First-principles data

Calculations on a V_O–2H complex near the Si4O5N2/Si(001) interface (1.5 Å from interface 1 on the amorphous Si4O5N2 side) with HSE06 (remark: one site in one model) yield a total spin moment in charge state 0 of 0.00 μ_B.
Calculations on wurtzite ZnO with 8.33% Cd on the cation sublattice (film orientation (0001), biaxial strain +3%, one Zn44Cd4O48 SQS, switching path: uniform, via layered hexagonal) with r²SCAN (remark: not checked against measurements) yield a switching barrier Eb of 112.0 meV per formula unit, a ΔE between final and initial polarization states, E_final − E_initial, with dopants kept on their original sites of 0.0 meV per formula unit and a half of the polarisation reversal 2P_s along the c-axis of 69.8 μC/cm².
Calculations on SiCl2N(CH3)2(ads) on the mixed Mo–Si termination of tetragonal MoSi2(110) with RPBE//rev-vdW-DF2 (remark: the same calculation in rev-vdW-DF2 missed its lab check; some starts fell apart, so it may be short-lived) yield a formation energy referenced to gas-phase CH4, NH3, SiH4, HCl and H2 of 0.09 eV.
Calculations on a Ga atom (bonded to 4 O; 3.76 Å from the defect) at an O vacancy holding two H (charge 0; as two H on metals; the missing O was bonded to 3 In and 1 Zn; nearest metals In at 2.2 Å, Zn at 2.2 Å, In at 2.3 Å, In at 2.5 Å and Ga at 3.2 Å) in non-crystalline In–Ga–Zn oxide with [In]:[Ga]:[Zn] = 4:1:1 with LAK on r2SCAN geometries (remark: such values missed their lab check; a learned potential made the glass) yield a ⁷¹Ga quadrupolar coupling constant C_Q of 21.4 MHz.
With harmonic transition-state theory on optB88-vdW//rev-vdW-DF2, we obtain for the reaction Ir(EtCp)(chd)* → Ir(EtCp)* + chd* on Ir(111) precovered with 3.7 NH per nm² (1.61 nm² cell, chd: 1,3-cyclohexadiene) (remark: the same calculation in rev-vdW-DF2 missed its lab check on clean surfaces' barriers; the layer has a lower arrangement that the search missed; the search may have missed a lower arrangement of the layer; DFT didn't follow the whole path; may be too fast, as any rise to the separated fragments isn't counted) a log10 of the forward rate constant in s⁻¹ at 200 °C of -1.5, a log10 of the forward rate constant in s⁻¹ at 300 °C of 1.2, a log10 of the forward rate constant in s⁻¹ at 400 °C of 3.1 and a log10 of the reactive sticking probability at 300 °C, assuming no blocking by the layer of -7.1.
With rev-vdW-DF2, we obtain for solid Fe(C17H31Si)2 (C17H31Si has SMILES CC(C)[Si]([C-]1C=CC(C)(C)C=C1)(C(C)C)C(C)C) (molecular crystal, space group P-1, 2 formula units per primitive cell) an average iron–carbon bond length of 2.079 Å, a shortest non-bonded C...H distance between molecules of 2.74 Å, a shortest H···H contact between neighboring molecules of 2.20 Å and a shortest C···C contact between neighboring molecules of 3.48 Å.
With PW6B95-D3(BJ)//ωB97X-D3(BJ), we obtain for gaseous Ru(N(CH3)2)F4 an energy of the quartet relative to the doublet of 18.1 kJ/mol.
Calculations on the band of the rock of CH2 bonded to C and Si (mixed with the rock of CH3 bonded to C; one mode per cell) at the reacting site after the step N-H* + Si(nPr)Cl3 → N-Si(nPr)Cl2* + HCl on NH2/NH-terminated β-Si3N4(0001) (6.0 NH2 nm⁻², 6.0 NH nm⁻²) (1.5 nm² surface cell) with rev-vdW-DF2 (remark: not checked against measurements; the product may have lower forms) yield an infrared intensity per cell for polarization perpendicular to the surface of 0.2 km/mol.
Calculations on the Si(OH)3-Si(GeH3)3 + HF reaction in water (Si-Si cleavage, SiGe cluster model) (3 additional explicit waters, etchant concentration 1 mol/L, associative mechanism, alternative to the lowest-energy path located) with r2SCAN-D4/SMD//B3LYP-D4 (remark: this method missed its lab check) yield a Gibbs energy of activation at 25 °C taken as the largest increase from the reactants or any preceding minimum of 56.0 kJ/mol.
With RPBE on rescaled r2SCAN geometries, we obtain for a self-supporting film (orientation (001), thickness 3.21 nm) of tetragonal Al3Ti in #139 (Al3Ti-type (D022), 15 atomic planes, Al-terminated top and bottom, 300 K, transport direction [010]) (remark: not checked against measurements) a conductance per unit width in the ballistic limit of 16.4 G₀/nm, a ballistic Landauer conductance per cross-sectional area G/A of 0.392 ×10¹⁵ S/m², a ballistic G/A as a fraction of the bulk value of 0.730 and a CRTA conductivity divided by the bulk value at identical τ of 0.608.
Calculations on gaseous Ru(OSi(OSiH3)2(CH2CH3))Cp(CO)2 with ωB97X-D3(BJ) yield a μ_tot of 4.60 D.
With PBEsol on HSE06 geometries, we obtain for a pair made of Hf-site Si and Hf-site Sr in HfZrO4 in #7 (polar orthorhombic phase, Hf and Zr in alternate (001) planes, charge -1, spin 1/2, about C1 symmetry, nucleus: Sr with 8 O at 2.35 to 2.93 Å, part of the defect, 4.54 Å from the atom with the most spin) (remark: this charge is never the stable one; the sign means little, as η is near 1) a CQ(⁸⁷Sr) of -65.1 MHz.
With LDA on r2SCAN+rVV10 geometries, we obtain for a zero-bias MIM junction of FE HfO2(111) (Pca2_1) with Ru(0001) on both sides (6 cation planes thick, hcp Ru strained to fit the film, abrupt single-domain model, polarization counted from cubic fluorite, with 1/2 O added and 1/2 H added for each outermost cation at its top interface, polarized away from the top interface) (remark: not checked against measurements) an E⊥ in the film (normal to the film plane, negative if opposing P) of -1.2 MV/cm.
Calculations on the elementary step SiH3CH3* → SiH2CH3* + H* on the Co/Si-terminated CoSi(100) surface precovered by 0.6 iPr-dad nm⁻² (1.56 nm² cell, iPr-dad: 1,4-diisopropyl-1,4-diazabutadiene) with harmonic transition-state theory on rev-vdW-DF2 (remark: this method missed its lab check on clean surfaces' barriers; an adsorbed state may be short-lived; it may split as it lands) yield a log10 of the forward rate constant in s⁻¹ at 200 °C of 11.3, a log10 of the forward rate constant in s⁻¹ at 300 °C of 11.6 and a log10 of the forward rate constant in s⁻¹ at 400 °C of 11.9.
With r2SCAN+rVV10//rev-vdW-DF2, we obtain for the dissociation of adsorbed SiH3CH3 into adsorbed CH3 and SiH3 on Si-terminated Mo3Si(110) with 5.9 preadsorbed I atoms per nm² (supercell area of 1.35 nm²) (remark: the same calculation in rev-vdW-DF2 missed its lab check on clean surfaces' barriers; the layer rearranges into a higher form than its reference, and a lower one may exist) an ETS − EIS, with the adsorbed reactant as initial state of 1.54 eV and an Ea,app (from the gas-phase reactant) of 1.31 eV.
Calculations on the reaction La* + PEt3(g) → La(PEt3)* at a top La atom (originally bonded to 8 Cl) on LaCl3(10-10) surface (1.96 nm² supercell) with rev-vdW-DF2//r2SCAN+rVV10 (remark: not checked against measurements) yield a ΔE_rxn for the ligand-uptake step of -1.23 eV.
With r2SCAN molecular dynamics, we obtain for one impact of a neutral 35 eV Ar atom on chlorine-terminated Si0.5Ge0.5 (100) in the 2×1 reconstruction with singly capped dimer atoms (θi = 0°, aim point 0.1 Å off the centre of the largest gap between the top atoms, impact parameters 1.85 Å to Ge (1.2 Å below the top) and 0.23 Å to Ge (2.5 Å below the top), T = 0 K, at the instant of maximum force on the projectile) (remark: the slab is thin for this impact; one trajectory, not a mean) a projectile depth below the topmost host atom (negative if above) of 1.22 Å.
Calculations on gaseous GaMe(NiPr2) (name: (diisopropylamido)(methyl)gallium) with binary-encounter-Bethe (BEB) theory on Hartree-Fock orbitals with an ωB97M-V threshold (remark: this method missed its lab check) yield a maximum total electron ionization cross section σ_max of 24.0 Å².
With r²SCAN, we obtain for Co segregated to the coincidence interface between Mo(110) and Ti(0001) (substitutional solute, most open Mo site, 1.05 nm² of interface per solute atom, 15:14 commensurate surface cells, in-plane rotation 0.4°, titanium strained 1.4% and -0.6%) (remark: not checked against measurements; an idealized interface, with no sites tried inside the Ti; the partner has distorted) a solute segregation energy, referenced to a substitutional site in bulk Mo (negative values favour segregation) of -0.24 eV.
Calculations on a surface Ru atom (bonded to H and 9 Ru; level with the adsorbate-free surface's top heavy atom) beside intact adsorbed Ti(OiPr)4 on clean (0001) surface of ruthenium (coverage = 0.63/nm2) with r2SCAN ΔSCF on r2SCAN+rVV10 geometries (remark: its lab check passed, but had no case like this) yield a Ru 3d5/2 binding energy (referenced to the Fermi level, calibrated to one measured line) of 279.63 eV, a XPS chemical shift of Ru 3d5/2 from the substrate component of -0.36 eV, a Ru 3d5/2 initial-state shift vs. the substrate line of -0.30 eV and a final-state component of the Ru 3d5/2 CLS (referenced to the substrate line) of -0.06 eV.
Calculations on the reaction Pd* + 2 Cl* + 2 N2H4(g) → Pd vacancy + PdCl2(N2H4)2(g) at a top Pd atom (originally bonded to 4 Cl) on (110)-oriented α-PdCl2 (1.55 nm² supercell) with RPBE//r2SCAN+rVV10 (remark: not checked against measurements) yield a total reaction energy per atom removed of -0.75 eV.
Calculations on the ZrSSe-on-GaSe heterobilayer in the AbbA BcA stacking, ZrSSe planes Se-Zr-S bottom to top (bottom-up stacking notation, uppercase anions, strained into a commensurate 1×1 cell) with r2SCAN+rVV10 (remark: not checked against measurements) yield a VBM energy at 0.18 of the way from Γ to K, with the vacuum level above the slab set to zero of -5.949 eV, a VBM weight on layer 1 from the bottom of 86 %, a VBM weight on layer 2 from the bottom of 14 %, a conduction band edge at M with respect to the vacuum level above the slab of -5.138 eV, a layer-projected weight of the conduction band minimum (CBM) on layer 1 from the bottom of 0.00 % and a layer-projected weight of the conduction band minimum (CBM) on layer 2 from the bottom of 100 %.
With r²SCAN, we obtain for a self-supporting film (orientation (110), thickness 1.91 nm) of cubic OsAl in #221 (9-layer slab) (remark: not checked against measurements) an energy ΔE above the bulk crystalline phase (T = 0 K) of 0.234 eV per atom and a (E − E_bulk)/A at 0 K (A the nominal surface area) of 2.65 J/m².
With LAK on r2SCAN geometries, we obtain for GaN (space group P63mc) doped with 1.2×10²¹ cm⁻³ Hg (2.78% of the Ga sublattice) (periodic dopants in charge state q = 0, undoped lattice parameters from r2SCAN, w/o SOC) (remark: not checked against measurements; its carriers are neither clearly free nor bound) a net magnetic moment per dopant of 1 μ_B, a local magnetic moment of Hg of 0.08 μ_B and a magnetization on the sites adjacent to Hg of 0.50 μ_B.
With r²SCAN, we obtain for Ni at the coincidence boundary between Ru (0001) and TiN (001) (one solute per 1.01 nm² of interface, lattice-matched at 16:11 surface cells with a 4.3° twist, mismatch strain of 3.1% and -0.2% taken up by TiN) (remark: not checked against measurements; an idealized interface, with no sites tried inside the TiN) a ΔE_seg for the most stable segregation site, bulk Ru substitutional reference (negative = attractive) of -1.22 eV.
Calculations on a regular Si-Si bond with added H and F near the interface of SiO2 on Si(001) (model 3) (distance from interface 1 into the Si: 1.6 Å) with HSE06 (remark: one site in one model; one charge is only metastable; the passivant doesn't stay bonded at the defect; the defect moves or rebonds away from this site; its depth differs with its charge; this method missed its lab check) yield an E(+2/+1) − EV, with EV of Si of -0.64 eV.
Calculations on the reaction Si-N + HBr → Si-Br + H-N of one molecule with one Si-N bond in amorphous SiOCN (hydrogen content 11 at.%, cell composition Si40O40N18C10H14) (for one 1.78 Å bond taken as typical, with N (3-fold coordinated by Si, at 109° and 126° to the bond) displaced from the attacked Si (coordinated to 1 O, 2 N and 1 C)) with r2SCAN+rVV10 (remark: this method missed its lab check on reaction energies; the glass is a bond-switching model; the attacked bond doesn't fully break) yield an energy change on reaction, starting from the free gas and the gas-free glass (negative when favoured) of 0.70 eV.
Calculations on a pair made of a Zn-on-Ga antisite defect and an O vacancy defect in monoclinic InGaZnO4 in #10 (Ga and Zn ordered in rows, charge 0, spin 1/2, on the O site with 2 Ga and 2 Zn at a mean 1.99 Å, about Cs symmetry, nucleus: Zn with 4 O at 1.97 to 2.12 Å, part of the defect, 3.35 Å from the atom with the most spin) with DD-PBE0 on HSE06 geometries (remark: this charge is never the stable one) yield a ⁶⁷Zn quadrupolar coupling constant CQ of 37.3 MHz and a net spin within the atom's Voronoi cell of 0.121 electrons.
With DD-RSH-CAM, we obtain for Cr on Y's site in rhombohedral YOF in R-3m (remark: this method missed its lab check on levels) an emission FWHM at 300 K for hole capture in charge state -1 of 0.92 eV.
Calculations on H_i near the amorphous-SiO2/β-Ga2O3(-201) heterointerface (1.6 Å inside a-SiO2 from interface 2, coordinated by 1 O (q = +1) or 1 Ga (q = -1)) with HSE06 (remark: one site in one model; a metastable level; the H stays a proton, with its electrons on the stack's own atoms; this method missed its lab check; includes rebonding) yield a vertical level above valence band of β-Ga2O3 (charge 0 to -1) of 4.81 eV, an E(q = -1, geometry of q = 0) − E(q = -1, relaxed geometry) of 2.88 eV, a vertical level above valence band of β-Ga2O3 (charge -1 to 0) of 0.62 eV, an E(q = 0, geometry of q = -1) − E(q = 0, relaxed geometry) of 1.31 eV and a ΔQ (0/-1) of 11.2 amu^½ Å.
Calculations on O on F's site next to a vacancy of F in CaF2 in Fm-3m (charge +1, C2v symmetry) with PBEsol at r2SCAN's lattice yield a mean O–Ca distance (defect O to 2 Ca neighbours) of 2.294 Å.
Calculations on As on Ga's site in GaAlSb2 in P-4m2 (an ordered alloy) with DD-RSH-CAM (remark: a charge may not be stable; spin-orbit coupling matters here, and is left out) yield an E(2+/+) - E_VBM of 0.17 eV and an E_CBM - E(2+/+) of 1.00 eV.